[PBEsol] half-Heusler ScPtSb (F-43m, No. 216): lowest Γ-point phonon frequency excluding acoustic modes (imaginary reported as negative) = 158.3 cm^-1
[PBE+D3(BJ)] tetragonal Al2PAs (P-4m2, No. 115): lowest Γ-point phonon frequency excluding acoustic modes (imaginary reported as negative) = 117.0 cm^-1
[TPSS] wurtzite cadmium selenide: lowest Γ-point phonon frequency excluding acoustic modes (imaginary reported as negative) = 35.04 cm^-1
[rVV10] MoSeTe (P-6m2), -4.5% biaxial strain in the (0001) plane, other dimensions held: lowest Γ-point phonon frequency excluding acoustic modes (imaginary reported as negative) = 29.23 cm^-1
[SevenNet-l3i5 (machine-learned potential)] ThCrSe3 (Cmcm): lowest Γ-point phonon frequency excluding acoustic modes (imaginary reported as negative) = 50.37 cm^-1
[SevenNet-l3i5 (machine-learned potential)] trigonal BaSr2Zr3O9 (barium strontium zirconium oxide) (P-3m1, No. 164): lowest Γ-point phonon frequency excluding acoustic modes (imaginary reported as negative) = -128.3 cm^-1
[r²SCAN] trigonal Ga4PAs2Sb (P3m1, No. 156): lowest Γ-point phonon frequency excluding acoustic modes (imaginary reported as negative) = 43.49 cm^-1
[PBE] defect chalcopyrite CdGa2S4 (I-4): lowest Γ-point phonon frequency excluding acoustic modes (imaginary reported as negative) = 79.22 cm^-1, average high-frequency dielectric constant = 5.835, long-wavelength refractive index n∞ averaged over polarisation directions = 2.416, double refraction (ne − no) = 0.002 [experimental value: electronic permittivity 6.2 (along c, 300 K), refractive index 2.3 (single crystal, at 500 nm, in the basal plane)]
[PBE] trigonal CdZnSSe (P3m1, No. 156), under biaxial strain of +0.5% in the (0001) plane: lowest Γ-point phonon frequency excluding acoustic modes (imaginary reported as negative) = 45.21 cm^-1
[PBEsol] trigonal NaLi5P2 (sodium lithium phosphide) (P3m1, No. 156): lowest Γ-point phonon frequency excluding acoustic modes (imaginary reported as negative) = 116.2 cm^-1, average high-frequency dielectric constant = 6.920, long-wavelength refractive index n∞ averaged over polarisation directions = 2.631
[MACE-MPA-0 (machine-learned potential)] hexagonal Sr2Hg2CTe (P-6, No. 174): lowest Γ-point phonon frequency excluding acoustic modes (imaginary reported as negative) = -134.6 cm^-1
[rVV10] trigonal SnPBr (P3m1, No. 156), under 2 GPa pressure: lowest Γ-point phonon frequency excluding acoustic modes (imaginary reported as negative) = 49.86 cm^-1
[SevenNet-l3i5 (machine-learned potential)] trigonal Ba2SrSn3O9 (barium strontium tin oxide) (P-3m1, No. 164): lowest Γ-point phonon frequency excluding acoustic modes (imaginary reported as negative) = -90.60 cm^-1
[PET-OMat-S (machine-learned potential)] PtPdSi2 (P21/m): lowest Γ-point phonon frequency excluding acoustic modes (imaginary reported as negative) = 45.76 cm^-1
[LDA] alpha-tantalum hemicarbide (P-3m1, No. 164), under biaxial strain of -1.2% in the (0001) plane: lowest Γ-point phonon frequency excluding acoustic modes (imaginary reported as negative) = 132.1 cm^-1
[PET-OMat-S (machine-learned potential)] K3Co2Cl7 (I4/mmm): lowest Γ-point phonon frequency excluding acoustic modes (imaginary reported as negative) = 41.13 cm^-1